Simulation summary

[r2SCAN] SrAl2Si2 (Pnma): Im ε_inter at ħω = 3 eV = 29, Im ε_inter at ħω = 5 eV = 7.5
[r²SCAN+rVV10] Ag1 Cs5 I4 (I4/mmm): computed electronic band gap = 1.9 eV
[r2SCAN] N1 O2 Tl1 (P3_121): compression modulus = 26 GPa
[r²SCAN+rVV10] ZnAlSn2As4 (I-42m): unscreened Drude ħω_p = 3.52 eV, lowest principal unscreened plasma frequency = 3.21 eV, energy of the lowest plasmon mode = 1.22 eV, width of the transparent region above the plasmon frequency = 0.00 eV, solar-weighted absorptance of an optically thick sample = 65 %, luminous transmittance of a 10 nm thick film = 52 %
[r²SCAN+rVV10] MnGe2Te4 (R-3m): d(log moment)/d(log volume) = 0.25, bulk modulus (K) = 32.8 GPa
[r²SCAN shifted to the HSE06 gap] Ag1 B1 O4 Si1 (I-4): long-wavelength refractive index = 1.69, ε_∞ = 2.87, refractive index n (λ = 589 nm) = 1.71, optical birefringence (λ → ∞) = 0.008, birefringence (λ = 589 nm) = 0.008, Abbe number = 69
[r2SCAN] As1 Ni7 P2 (I4/mmm): Im ε_inter at ħω = 3 eV = 9.9, Im ε_inter at ħω = 5 eV = 6.0
[r2SCAN] As2 Pb2 S5 (P2_1): energy above hull (E_hull) = 0.0 meV atom⁻¹, cohesive energy (E_coh) = 3.30 eV per atom, crystallographic density D_x = 5.38 g/cm^3, energy of formation including the spin-orbit interaction = -0.343 eV per atom; vs experimental value: density = 5.505 g/cm³ (dufrénoysite, artificial crystals, specific gravity)
[r²SCAN+U] Co1 F6 Li2 Ni1 (R3): computed E_g^dir = 4.02 eV
[r2SCAN] Cr3 Ge2 Zr1 (P6_3/mmc): Zr magnetic moment = -0.18 μ_B, Ge magnetic moment = -0.07 μ_B
[r²SCAN+rVV10] C28H40B2N8Ni (P-1): energy above hull (E_hull) = 179 meV atom⁻¹, cohesive energy (E_coh) = 4.71 eV per atom, crystallographic density D_x = 1.46 g/cm^3
[r2SCAN] Au6 Zn1 Zr1 (C2/m): unscreened Drude ħω_p = 4.12 eV, lowest principal unscreened plasma frequency = 3.17 eV, plasmonic figure of merit −ε′/ε″ at 633 nm = 0.10, solar-weighted absorptance of an optically thick sample = 39 %, luminous transmittance of a 10 nm thick film = 20 %, spectral extent of optical hyperbolicity = 0.00 eV
[r2SCAN] Al1 Co1 Hf1 (P-62m): magnetization = 0.074 T, spin polarisation at the Fermi level = 0.0 %
[r2SCAN] Cl3 Cu1 K1 Na1 (Cmcm): ΔE_f = -1.6 eV per atom
[r2SCAN] C1 Mg1 Zr3 (Pm-3m): Zr–C nearest-neighbor distance = 2.30 Å, Mg–Zr nearest-neighbor distance = 3.25 Å
[r2SCAN] Ga1 In1 O5 Zn2 (Cm): energy above hull (E_hull) = 29 meV atom⁻¹, cohesive energy (E_coh) = 4.30 eV per atom, crystallographic density D_x = 6.20 g/cm^3